DFT results

1. C3Ge2Sn (P3m1, trigonal): MACE-MPA-0 (machine-learned potential) energy of formation 0.62 eV/atom
2. Ge2SiN4 (Imma), -2% biaxial strain in the (001) plane: DFT (PBE) hole mass (harmonic mean over directions) 0.946 m_e, mean in-plane stress, positive in tension -9.177 GPa
3. Sc2SeTe2, sheet: DFT (PBEsol) (remark: doubtful) electron affinity 4.78 eV
4. InO4P (P3121, trigonal): HSE06@PBE computed smallest direct gap 5.107 eV